In3Ga3Te5Se (space group Pm) was studied in TPSS (remark: doubtful: it includes the strain energy of another functional's geometry), where its alloy formation enthalpy from the P2/m parent compounds InGaTe₂ and InGaSe₂ equals 9.893 meV per atom.